Crystal, Symmetry, Theory, Remark, Result
Ti6Sn2N, #164, r²SCAN, -, abs(m_spin) on Ti (SOC) 0.23 μ_B
TiTa2NbC4, #10, r²SCAN, "metallic, and in good metals electrons carry most of the heat", K/μ 1.39; longitudinal wave speed cL 7.64 km s⁻¹; transverse elastic wave velocity vt 4.63 km s⁻¹; average sound velocity 5.11 km s⁻¹; θ_Debye 686 K; minimum lattice thermal conductivity 1.9 W/m·K
Ca4AgZn3, #25, r²SCAN, -, ε2 at 0.5 eV excluding the intraband (Drude) term 77; ε2 at 0.75 eV excluding the intraband (Drude) term 39; ε2 at 1 eV excluding the intraband (Drude) term 22; ε2 at 1.25 eV excluding the intraband (Drude) term 18; ε2 at 1.5 eV excluding the intraband (Drude) term 14; ε2 at 2 eV excluding the intraband (Drude) term 6.6
CrSbSe2, #166, r²SCAN, -, highest spin moment in any atom-centred sphere 2.85 μ_B
Mg2FeV3O11, #2, r2SCAN+U, -, electron m* (∥ c) 5.3 m_e
α-WCl6, -, r2SCAN+rVV10, -, W-site Vzz -0.053 ×10²¹ V/m²; W quadrupolar asymmetry parameter ηQ 0.00; Cl-site Vzz 9.82 ×10²¹ V/m²; Cl quadrupolar asymmetry parameter ηQ 0.04; Cl quadrupolar coupling constant CQ (absolute value) 19.4 MHz; highest-frequency Cl NQR line 9.70 MHz
ScHf3Ir4, #47, r²SCAN, -, Sc 3d partial density of states at the Fermi level per eV per Sc atom 0.55; Hf 5d partial density of states at the Fermi level per eV per Hf atom 0.70; Ir 5d partial density of states at the Fermi level per eV per Ir atom 0.44
β-PaH3, -, r²SCAN, -, Pa 6d partial density of states at the Fermi level per eV per Pa atom 0.54; Pa 5f partial density of states at the Fermi level per eV per Pa atom 2.48; H 1s partial density of states at the Fermi level per eV per H atom 0.013
Y2Ga3Si, #25, r²SCAN, -, mean atoms-in-molecules (AIM) charge on Y 1.61 e; mean atoms-in-molecules (AIM) charge on Ga -0.74 e; mean atoms-in-molecules (AIM) charge on Si -1.00 e
Rb3CePu2Te6, #12, r2SCAN+rVV10, -, 4p orbital population per Rb atom (occupied states) 6.0; mean energy of the filled rubidium 4p states measured from the valence band edge -11.61 eV; 5d orbital population per Ce atom (occupied states) 1.8; 4f orbital population per Ce atom (occupied states) 1.2; mean energy of the filled cerium 4f states measured from the valence band edge -0.14 eV; 6d orbital population per Pu atom (occupied states) 2.0
Hf2Ga5, #127, r²SCAN, -, ε2 at 3 eV excluding the intraband (Drude) term 19; ε2 at 5 eV excluding the intraband (Drude) term 8.9
SrRh2Cu3, #63, r²SCAN, -, V/N 17.4 A^3/atom
Ir4Zn5Ga, C2/m, r²SCAN, -, 5d orbital population per Ir atom (occupied states) 8.4; Ir 5d-band center vs. EF (occupied states) -2.82 eV; 3d orbital population per Zn atom (occupied states) 10; Zn 3d-band center vs. EF (occupied states) -7.55 eV; 4s orbital population per Ga atom (occupied states) 1.2; Ga 4s-band center vs. EF (occupied states) -8.13 eV
YZn4, I4/mmm, r²SCAN, -, electronic density of states at the Fermi level N(EF) 0.23 per eV per atom
glaserite-type K3NaMo2O8, #164, r²SCAN, -, K/μ 1.94; longitudinal wave speed cL 4.07 km s⁻¹; transverse elastic wave velocity vt 2.25 km s⁻¹; average sound velocity 2.51 km s⁻¹; θ_Debye 291 K; minimum lattice thermal conductivity 0.72 W/m·K
AuV2O6, #15, r2SCAN+U, -, 5d orbital population per Au atom (occupied states) 9.0; mean energy of the filled gold 5d states measured from the valence band edge -3.72 eV; 3d orbital population per V atom (occupied states) 2.9; mean energy of the filled vanadium 3d states measured from the valence band edge -4.81 eV; 2p orbital population per O atom (occupied states) 4.8; mean energy of the filled oxygen 2p states measured from the valence band edge -4.15 eV